Calculated properties

Crystal  Symmetry  Case  Theory  Result
AlSiO3  P-31m, No. 162  -  DFT-HSE06  computed E_gap 5.19 eV
SnNbY (100) surface  P4/nmm, No. 129  10.4 Å thick layer  DFT-r2SCAN  surface formation energy 1.54 J/m²
Co4Fe3Ge2 (0001) surface  P-3m1, No. 164  22.1 Å thick layer  DFT-PBEsol  density of states within about 0.2 eV of the Fermi energy 0.559 states/eV per atom; near-EF spin polarization -30.75 %; largest local magnetic moment (spin contribution) 2.954 Bohr magnetons
Mg4Cu2Zn  R-3m  (0001) surface, 21.1 Å film  DFT-r2SCAN  computed E_gap 0.00 eV